compound	symmetry	system	functional	remark	result	expt.
SiGe5P8	Pm	pressure: 4 GPa	r2SCAN	-	longest distance from Si to its first shell of neighbours 2.264 Å; change in volume -5.847 %	-
TiOTe	P3m1	-	WC	-	density of states within about 0.2 eV of the Fermi level 0.665 states/eV per atom; mean Fermi velocity 1.964 10⁵ m/s	-
InAg2	Cm	+2.4% (001) biaxial strain, out-of-plane dimension fixed	r2SCAN	-	calculated band gap 0.00 eV	-
WNbTe4	P-6m2	-	rev-vdW-DF2	-	volume 26.3 Å³ per atom	-
Ge2Sc2S2Te3	Cm	pressure: 6 GPa	r2SCAN	-	hole mass (harmonic mean over directions) 0.326 m_e	-
Cd4IrSr	Pmma	-	r2SCAN	-	density of states within about 0.4 eV of the Fermi level 0.410 states/eV per atom	-
Sr2ZrTiO6	I4/m	-2.25% uniaxial strain along [110], other dimensions held	r2SCAN	doubtful	electron effective mass 0.81 electron masses	-
WMoS3Se	P3m1	+6.75% shear strain between [1-100] and [11-20]	PBEsol0	-	calculated band gap 1.94 eV	-
K8LiAlP4	C2/m	+1% biaxial strain in the (010) plane	PBE	-	lattice constant a 18.44 Å; lattice constant b 5.664 Å; lattice constant c 10.02 Å; density 1.516 g/cm³; mean distance to the nearest neighbour 2.852 Å; shortest distance from P to its first shell of neighbours 2.203 Å	-
CaBa4O5	I4/mmm	-	PBEsol	-	volume 19.7 Å³ per atom	-
Ni4CoSi10	I4/mmm	under biaxial strain of +0.5% in the (001) plane	MACE-MPA-0 (machine-learned potential)	-	volume 13.4 Å³ per atom	-
carbon	-	two-dimensional crystal, +2.4% in-plane uniaxial strain perpendicular to the shortest lattice vector	PBEsol	without LO-TO splitting	highest zone-center phonon 1552 cm⁻¹	-
Au2ClBr	P3m1	-	SevenNet-l3i5 (machine-learned potential)	doubtful: it relaxed to a cell whose proportions differ from the given one's by over 8%	formation energy 0.06 eV per atom	-
CdMgS2	R-3m	-	PBE	-	volume 19.4 Å³ per atom	-
CsCl-type cesium iodide	Pm-3m	-	r2SCAN	-	calculated band gap 4.49 eV	band gap = 6.1 eV (CsCl type)
ZnK2SiSe4	I-4	-	PET-MAD-S 1.6 (machine-learned potential)	-	formation energy -1.05 eV per atom	-
KTaO3	Pm-3m	-	r2SCAN	-	electron effective mass 0.42 electron masses	electron mass = 0.8 m_e (perovskite, density-of-states, Seebeck coefficient)
BST50	P4mm	uniaxial strain ε = +1.2% along [100]	rigid-ion Morse (force field)	doubtful	energy relative to the unstrained cell 0.784 meV/atom; uniaxial stress, positive in tension 1.655 GPa	-
rock-salt vanadium nitride	-	-	PBEsol	-	density of states within about 0.2 eV of the Fermi level 0.825 states/eV per atom; mean Fermi velocity 4.461 10⁵ m/s; shear modulus (Hill average) 172.8 GPa; Young's modulus (Hill average) 444.1 GPa; elastic constant C12 170.5 GPa; elastic constant C44 130.2 GPa	shear modulus = 159 GPa (isotropic average), Young's modulus = 357 GPa (NaCl type); VN (cubic, Fm-3m): C12 = 121 GPa (epitaxial single-crystal film on MgO(001), 1.2 um thick, SAW velocity directional variation), C44 = 132 GPa (epitaxial single-crystal film on MgO(001), 2.6 um thick, SAW velocity directional variation)
dolomite-type BaB2TiO6	R-3	-	PBEsol	without LO-TO splitting	highest zone-center phonon 1217 cm⁻¹	-
HfCrNO	R3m	-	rSCAN	-	density of states within about 0.2 eV of the Fermi level 0.365 states/eV per atom; mean Fermi velocity 2.950 10⁵ m/s; spin polarisation near the Fermi level -98.13 %; largest spin moment on one atom 1.309 μB	-
Pb2Ru3La	P6/mmm	-	RPBE	-	calculated band gap 0.00 eV	-
aluminum oxide	R-3	uniaxial strain ε = +2% along [0001]	LDA	-	electron effective mass 0.39 electron masses	-
Fe4ZrBaP4	C2/m	-	PBE	-	density of states within about 0.2 eV of the Fermi level 0.624 states/eV per atom	-